Computed values

Crystal; Space group; System; Theory; V/N [Å^3/atom]
Al4AgCoRu3; Fmm2, orthorhombic; +1.2% (001) biaxial strain; GGA-PBEsol; 13.8
BSiAsN4; R3; -; N12; 12.6
ordered Mg0.25Cd0.25Hg0.5Se; P3m1, trigonal; -; SOGGA; 27.8
Ca3Bi2 (calcium bismuthide); R-3c, rhombohedral; -; GGA-PBEsol; 37.8
SiMnSe4; C2/m, monoclinic; -1% (100) biaxial strain; rVV10; 21.5
Zn2Al2Au2Sc3; Cm, monoclinic; -; SevenNet-0 (machine-learned potential); 18.3
ordered In0.5Al0.5As; P3m1, trigonal; -; PET-OMat-S (machine-learned potential); 26.5
Ni4Pd4Fe; I4/mmm, tetragonal; +1.5% (110) biaxial strain; PET-OMat-S (machine-learned potential); 13.2